DFT results

Calculations on a CuNiO2(100) slab (C2/m, No. 12) with r2SCAN yield an ionization potential of 4.96 eV.